Calculated properties

Compound	System	Functional	Remark	Computed bandgap (counting any defect levels) [eV]
(Be, O)-codoped rock-salt Al0.75Sc0.25N with 2.08% of the cations replaced by Be and 2.08% of the anions by O	fully relaxed, single Al35Sc12BeN47O SQS	HSE06 on r²SCAN+rVV10 geometries	this method missed its lab check	3.09